According to HSE06 with spin-orbit coupling, GaN has a share of Rashba's pattern in the conduction edge's spins in HSE06 of 0.00 %, a valley splitting of the valence edge in HSE06 of 0.000 meV and an excess of the least direct gap over the band gap with spin-orbit coupling in HSE06 of 0.00 eV.
At the HSE06 with spin-orbit coupling level, Ba3PbSn12O16 (space group P-6) shows a share of Rashba's pattern in the conduction edge's spins in HSE06 of 0.00 %, a valley splitting of the valence edge in HSE06 of 0.000 meV and an excess of the least direct gap over the band gap with spin-orbit coupling in HSE06 of 0.00 eV.